crystal, space group, system, functional, remark, result
gaseous NiCp(allyl), -, -, PBE0-D3(BJ), -, dipole moment 0.60 D; HOMO energy -5.54 eV; calculated HOMO-LUMO gap 4.66 eV; zero-point energy 407.2 kJ/mol; standard entropy at 298 K 379 J/(mol K); harmonic wavenumber of the strongest infrared band 802 cm-1
wurtzite AlN with Y on 33.3% of the cation sites, -, "(0001) film at +2% biaxial strain, one quasi-random Al32Y16N48 cell", PBEsol, the same calculation in r2SCAN+rVV10 missed its lab check, optical permittivity perpendicular to c 5.69; optical permittivity along c 5.83
clean W(110) vs. a-Si₃N₄ bearing 4.3 NH₂/nm² and 4.3 NH/nm², -, "initial uptake of tetrakis(dimethylamido)hafnium after the inhibitor bis(dimethylamino)dimethylsilane (100 Pa; a layer with a one-molecule gap in each cell wherever it stays), precursor pressure of 10 Pa", transition-state theory on optB88-vdW//r2SCAN+rVV10 (no better than guessing on published processes), "r2SCAN+rVV10 missed its lab check on sticking probabilities; first steps on ideal surfaces, not a film's selectivity; one patch of a glass that a learned potential made; the slab has a lower form; this approach missed its lab check on selectivity; uptake on W(110) may be too high", log10 of the uptake rate on W(110) over that on Si3N4 (150 °C) 0.3; log10 of the uptake rate on W(110) over that on Si3N4 (250 °C) 1.9; log10 of the uptake rate on W(110) over that on Si3N4 (350 °C) 3.3
CsCl-structure IrAl(110) / 7-plane N-terminated rock-salt TiN(111) / CsCl-structure IrAl(110), -, "films in order from the bottom, supercell of 6/10/6 surface cells, strained ≤ 1.3% to match, close-packed rows of each film at 19° then 19° to those of the film below", LAK + Landauer transport, the same calculation in r2SCAN missed its lab check on sharp joins of pure metals; an idealized interface, specific resistance 11.5 fΩ m²; mean electron reflection probability 76.0 %; Landauer conductance per area 0.06585 ×10¹⁵ S/m²
gas-phase dissociative electron attachment e⁻ + Zn(SiMe3)2 → Zn(SiMe3)⁻ + SiMe3, -, -, ωB97M-V//ωB97X-D3(BJ), not checked against measurements, thermochemical threshold energy at 0 K 1.92 eV
reaction of adsorbed Rh(CH₂CHCH₂)(CO)₂ with adsorbed H to form adsorbed Rh(CO)₂ and CH₃CHCH₂ on silicon-terminated RhSi(011) (MnP-type structure with b < a < c), -, -, rev-vdW-DF2, "this method missed its lab check; only an estimate, as no saddle converged", activation barrier from the separately adsorbed reactants 0.38 eV
β-Si3N4(0001) with 6.0 NH2 and 6.0 NH per nm², -, "reaction N-H* + Si(nPr)Cl3 → N-Si(nPr)Cl2* + HCl (first ligand exchange), 1.50 nm² cell", HSE06-D3(BJ)//r2SCAN+rVV10, not checked against measurements; other bonds change too, "reaction energy (from the separated reactants to the separated products) -0.34 eV; reaction energy (from the separated reactants to the adsorbed products, before desorption) -1.44 eV; desorption energy of the gaseous product 1.10 eV"
CFO(a) → CO(a) + F(a) on the Rh(111) facet, -, -, RPBE//rev-vdW-DF2, not checked against measurements, reaction energy (each species adsorbed separately) -0.71 eV
gas-phase negative ion formation via e⁻ + ZrCl₂(NH₂) → ZrCl(NH₂)⁻ + Cl, -, -, r2SCAN-D4//ωB97X-D3(BJ), not checked against measurements, thermochemical threshold energy at 0 K 4.73 eV
HfNiSi, #62, "after r2SCAN structural relaxation, unit cell with b < a < c", HSE06, "its Fermi surface is small, so slight doping could change this greatly", ballistic conductance per area (across the (001) plane) 0.0423 ×10¹⁵ S/m²; ballistic conductance per area (across the (100) plane) 0.0387 ×10¹⁵ S/m²; ballistic conductance per area (across the (010) plane) 0.0605 ×10¹⁵ S/m²; ballistic conductance per area (across the (110) plane) 0.0575 ×10¹⁵ S/m²; ballistic conductance per area (across the (101) plane) 0.0434 ×10¹⁵ S/m²; ballistic conductance per area (across the (011) plane) 0.0580 ×10¹⁵ S/m²
dissociative ionization of gaseous RuBr₄ into RuBr₃ + Br⁺ + 2 e⁻ by electron impact, -, -, ωB97M-V//ωB97X-D3(BJ), not checked against measurements, thermochemical threshold energy at 0 K 13.59 eV
6-atom Al cluster on the Pt(111) surface, -, lowest-energy 3D or upright configuration, r2SCAN+rVV10, -, shortest Al-Al distance within the cluster 2.61 Å; shortest distance to a surface Pt atom 2.37 Å; net Bader charge on the cluster 6.73 e; net Hirshfeld spin moment on the cluster 0.4 μB; adhesion energy against the free cluster frozen in this shape (positive if bound) 19.27 eV